Computed values

crystal; space group; method; result
V4W3Fe; P4/mmm; r2SCAN; "plasma frequency 4.94 eV; rms Fermi velocity 5.27 ×10⁵ m/s; resistivity times mean free path 11.3 ×10⁻¹⁶ Ω m²; lowest plasma frequency 3.42 eV; highest plasma frequency 5.55 eV; resistivity times mean free path along best axis 9.07 ×10⁻¹⁶ Ω m²"
YZnSi; P63/mmc; r2SCAN; "plasma frequency 4.35 eV; rms Fermi velocity 5.66 ×10⁵ m/s; resistivity times mean free path 15.3 ×10⁻¹⁶ Ω m²; lowest plasma frequency 3.97 eV; highest plasma frequency 4.53 eV; resistivity times mean free path along best axis 14.2 ×10⁻¹⁶ Ω m²"
Ce3Th3O11; Pm; r²SCAN+U; "plasma frequency 0.30 eV; rms Fermi velocity 0.25 ×10⁵ m/s; resistivity times mean free path 223 ×10⁻¹⁶ Ω m²; lowest plasma frequency 0.05 eV; highest plasma frequency 0.51 eV; resistivity times mean free path along best axis 82.6 ×10⁻¹⁶ Ω m²"
rocksalt HoBi; -; r²SCAN+rVV10; "plasma frequency 2.40 eV; rms Fermi velocity 7.63 ×10⁵ m/s; resistivity times mean free path 66.3 ×10⁻¹⁶ Ω m²"
Hf2AuIn; P4/mmm; r2SCAN; "plasma frequency 4.79 eV; rms Fermi velocity 5.23 ×10⁵ m/s; resistivity times mean free path 11.9 ×10⁻¹⁶ Ω m²; lowest plasma frequency 4.13 eV; highest plasma frequency 5.08 eV; resistivity times mean free path along best axis 10.1 ×10⁻¹⁶ Ω m²"
Pr2MoC2; P4_2/mnm; r2SCAN; "plasma frequency 2.10 eV; rms Fermi velocity 2.48 ×10⁵ m/s; resistivity times mean free path 30.9 ×10⁻¹⁶ Ω m²; lowest plasma frequency 1.15 eV; highest plasma frequency 2.44 eV; resistivity times mean free path along best axis 23.6 ×10⁻¹⁶ Ω m²"
Ba2SnSbS5; Cmc2_1; r²SCAN+rVV10; "plasma frequency 2.35 eV; rms Fermi velocity 5.30 ×10⁵ m/s; resistivity times mean free path 61.7 ×10⁻¹⁶ Ω m²; lowest plasma frequency 0.19 eV; highest plasma frequency 4.01 eV; resistivity times mean free path along best axis 22.2 ×10⁻¹⁶ Ω m²"
Ca2MnRhO6; C2/m; r²SCAN+U; "plasma frequency 1.76 eV; rms Fermi velocity 1.82 ×10⁵ m/s; resistivity times mean free path 31.5 ×10⁻¹⁶ Ω m²; lowest plasma frequency 1.59 eV; highest plasma frequency 1.91 eV; resistivity times mean free path along best axis 29.7 ×10⁻¹⁶ Ω m²"
Pd6PtCu2; P4_2/mnm; r2SCAN; "plasma frequency 4.34 eV; rms Fermi velocity 3.28 ×10⁵ m/s; resistivity times mean free path 11.3 ×10⁻¹⁶ Ω m²; lowest plasma frequency 4.17 eV; highest plasma frequency 4.43 eV; resistivity times mean free path along best axis 10.9 ×10⁻¹⁶ Ω m²"
Ta3Mo; Cmmm; r2SCAN; "plasma frequency 6.92 eV; rms Fermi velocity 5.80 ×10⁵ m/s; resistivity times mean free path 6.28 ×10⁻¹⁶ Ω m²; lowest plasma frequency 6.15 eV; highest plasma frequency 7.51 eV; resistivity times mean free path along best axis 5.01 ×10⁻¹⁶ Ω m²"
TaCrB2; Amm2; r2SCAN; "plasma frequency 4.89 eV; rms Fermi velocity 4.08 ×10⁵ m/s; resistivity times mean free path 9.29 ×10⁻¹⁶ Ω m²; lowest plasma frequency 4.27 eV; highest plasma frequency 5.34 eV; resistivity times mean free path along best axis 7.71 ×10⁻¹⁶ Ω m²"
V3C; Pnma; r2SCAN; "plasma frequency 2.66 eV; rms Fermi velocity 1.90 ×10⁵ m/s; resistivity times mean free path 14.1 ×10⁻¹⁶ Ω m²; lowest plasma frequency 1.95 eV; highest plasma frequency 3.22 eV; resistivity times mean free path along best axis 9.86 ×10⁻¹⁶ Ω m²"